Simulation summary

formula & symmetry & system & theory & remark & result \\
\hline
the reaction RhCl(CO)2* → RhCl(CO)* + CO* on Rh(111) precovered with 3.0 Cl per nm² & - & 1.01 nm² cell & RPBE//rev-vdW-DF2 & - & energy barrier for the surface reaction from the adsorbed initial state 0.17 eV; reverse barrier height, E_b,rev, from products at infinite separation on the surface 0.72 eV; energy of the activated complex relative to the reactant in the gas phase -1.48 eV; coverage-induced shift of the transition-state energy from its clean-surface value, both relative to the gas phase 0.19 eV \\
ScNiSn & Pnma & r2SCAN structure, axes b < a < c & PBEsol & - & product of bulk resistivity and electron mean free path for current along a, with constant mean free path 16.7 ×10⁻¹⁶ Ω m²; ρλ along the b axis at constant λ 13.1 ×10⁻¹⁶ Ω m²; resistivity–mean free path product for transport along c, constant-λ approximation 27.0 ×10⁻¹⁶ Ω m²; resistivity times electron mean free path (same λ for all states, from the directional mean of the conductivity) 17.4 ×10⁻¹⁶ Ω m² \\
gas-phase dissociation Ti(NMe2)⁺ → Ti + NMe2⁺ & - & - & ωB97M-V//ωB97X-D3(BJ) & not checked against measurements; a ground state's spin is unsure; the ion is taken intact, though it has a lower isomer & dissociation energy at 0 K 5.69 eV \\
cation–anion codoped Pca2₁ ZrO2 (Nb on 12.5% of cation sites, N on 6.25% of anion sites) & - & unstressed, one Zr28Nb4O60N4 SQS, uniform polarization inversion, polar → tetragonal → reversed polar & r2SCAN+rVV10 & the tetragonal structure is distorted & anion switching displacement relative to the cations (mean) 0.575 Å; effective charge of an anion over its travel -1.98 e \\
transition state for N diffusion into Al/Ni-terminated NiAl(110) & - & nitrogen coverage 1.4 nm⁻², connecting the most favorable sites at most 2.15 Å and 2.15–4.3 Å beneath the surface & rev-vdW-DF2 & - & N z-coordinate relative to the top atoms of the clean slab (positive towards vacuum) -3.59 Å; nearest N–Al separation 1.84 Å; nearest N–Ni separation 1.90 Å; Bader charge on N -1.81 e \\
fluorinated β-Ga2O3(010) with 11.6 F/nm² & - & ligand transfer F* + AlCl(CH3)2 → Cl* + AlF(CH3)2, which hands Cl to a top Ga atom (originally bonded to 3 F and 2 O; already with 2 Cl in place of as many F), in-plane supercell area: 1.37 nm2 & HSE06-D3(BJ)//r2SCAN+rVV10 & r2SCAN+rVV10 missed its lab check on barriers; a higher saddle may lie on the way; other bonds change too; the ligand ends on another atom; the surface is metastable, as it has a lower form & largest cumulative energy rise from any state to a later one on the reaction and desorption pathway 1.54 eV \\
an isolated pair of neutral Y and Rh atoms & - & lowest electronic state found, head-on collision, by centre-of-mass energy & scalar-relativistic ωB97M-V & not checked against measurements & minimum internuclear distance at a collision energy of 1000 eV 0.670 Å; minimum internuclear distance at a collision energy of 3000 eV 0.475 Å \\
gaseous ZrCl2(NCO) & - & name: dichloro(isocyanato)zirconium & ωB97M-V//ωB97X-D3(BJ) & not checked against measurements & adiabatic ionisation energy 7.65 eV \\